[LDA] Bi₅SbTe₉ [Cm], two-dimensional (2D) nanosheet, 2-layer slab: ionization energy = 5.1 eV
[PBE] LiBO2 [I-42d], (110) surface, 6.0 Å film: ionization energy = 6.4 eV
[HSE06] In4Te2SeS, sheet (remark: doubtful): ionization energy = 5.6 eV
[vdW-DF] Mo₂S₃Se [Cm], two-dimensional (2D) nanosheet, 2-layer slab (remark: doubtful): ionization energy = 5.1 eV
[PBE] Sn3S2Se4 [C2/m], sheet, 2 layers: ionization energy = 6.2 eV
[LDA] 1T-HfS2 [P-3m1], sheet, 4 layers: ionization energy = 6.3 eV
[PBEsol] GeSiO4 [C2], (001) surface, 19.0 Å film: ionization energy = 8.1 eV
[LDA] Sb₂Se₂Te [R3m], two-dimensional (2D) nanosheet, 2-layer slab (remark: doubtful): ionization energy = 4.9 eV
[HSE06] zinc-blende CuCl [F-43m], (110) surface, 5.6 Å film: ionization energy = 6.6 eV
[HSE06] SbInSeTe2, neutral Te-on-Se antisite in a sheet, 35-atom cell (remark: doubtful): ionization energy = 5.2 eV
[PBEsol] alpha-quartz silicon dioxide(0001) surface, 5.5 Å thick film: ionization energy = 8.3 eV; vs experiment: SiO2 (amorphous): ionisation energy = 9.4 eV
[PBE] LiAgTa2Te6 [C2/m], (010) surface, 3.7 Å film: ionization energy = 4.9 eV
[PBEsol] diamond-cubic germanium(001) surface [Fd3̄m], H-terminated 7.1 Å slab: ionization energy = 4.9 eV
[HSE06@PBE] disilicon dinitride oxide, (010) surface slab, thickness: approx. 8 Å: ionization energy = 7.5 eV
[HSE06@PBE] SnSi₂Ge₃(100) surface [I4̄m2], H-terminated 8.1 Å slab: ionization energy = 4.7 eV
[LDA] InGaAsSb [Pmm2], (100) surface, 10.9 Å film: ionization energy = 4.7 eV